{"formula": "cubic TaN(100) grown on cubic NbO(100), lattice match 2", "xc": "r²SCAN+rVV10", "W_sep [J m⁻²]": 3.45, "shortest distance across the interface [Å]": 2.01, "contact potential V_c [eV]": 0.100}
{"formula": "cubic KBr(100) covered by orthorhombic Ca2Ge(100)", "xc": "r²SCAN+rVV10 with HSE06 band edges", "valence band step from KBr to Ca2Ge [eV]": 4.46, "conduction band step from KBr to Ca2Ge [eV]": -0.365}
{"formula": "tetragonal TaO2(100) grown on orthorhombic Cu2SnTe3(101), lattice match 2", "xc": "r²SCAN+rVV10", "W_sep [J m⁻²]": 0.592, "shortest distance across the interface [Å]": 2.14, "contact potential V_c [eV]": 0.199}
{"formula": "cubic Xe(111) covered by trigonal SrMg2Bi2(10-11)", "xc": "r²SCAN+rVV10 with HSE06 band edges", "valence band step from Xe to SrMg2Bi2 [eV]": 4.81, "conduction band step from Xe to SrMg2Bi2 [eV]": -1.60}